First-principles data

When As on the O site in tetragonal barium metatitanate (P4mm) (site 1b, first coordination shell 2 × Ti, average site–Ti distance 2.05 Å) is calculated with DD-RSH-CAM (remark: the perfect host is probably unstable at 0 K), the d$_{NN}$(As–Ti) at q = -1 is 2.25 Å and the off-center distance of the As dopant, charge state -1 is 0.12 Å.